Simulation summary

Calculations on cubic PtFe$_{2}$ (#225) with TM yield a ΔH$_{f}$ of 0.54 eV atom⁻¹.
With revTPSS, we obtain for rhombohedral Mg$_{3}$Zn$_{2}$O$_{5}$ (#166) a calculated lowest direct bandgap of 2.916 eV.
With MACE-MPA-0 (machine-learned potential), we obtain for beta-ZrSi (Cmcm) (+1% biaxial strain in the (010) plane) an elastic strain energy of 3.885 meV per atom and a mean in-plane stress (negative in compression) of 3.422 GPa.
Calculations on rhombohedral LiBiS$_{2}$ (#166) (+1.5% biaxial strain in the (0001) plane) with LDA yield a cell volume per atom of 20.5 Å^3/atom.
With r2SCAN, we obtain for hexagonal TiNiAs (#194) (remark: doubtful: it relaxed to a cell whose proportions differ from the given one's by over 8%) a bulk modulus B$_{0}$ of 151 GPa.
Calculations on ScIr2AgB2 (Cmmm) with PBEsol yield a bulk modulus B$_{0}$ of 196 GPa.
Calculations on monoclinic BaAg$_{2}$SiS$_{2}$Te$_{2}$ (#5) with HSE06 yield a calculated lowest direct bandgap of 1.716 eV.
With LDA, we obtain for trigonal LaAl$_{2}$Si$_{2}$ (#164) an electronic density of states near the Fermi level (within about 0.2 eV) of 0.385 states/eV per atom.
With r2SCAN, we obtain for monoclinic aluminum tantalate (#13) (remark: without LO-TO splitting) a highest phonon wavenumber at q = 0 (without LO–TO splitting) of 865 cm^-1.
With rVV10, we obtain for orthorhombic seleninyl fluoride (#29) (at 8 GPa) a calculated lowest direct bandgap of 2.933 eV.
Calculations on monoclinic In$_{3}$Se$_{2}$S$_{2}$ (#12) with SG4 yield a ΔH$_{f}$ of -0.50 eV atom⁻¹.
Calculations on tetragonal TaNbCo$_{4}$Al$_{6}$ (#139) with PBEsol yield a cell volume per atom of 12.9 Å^3/atom.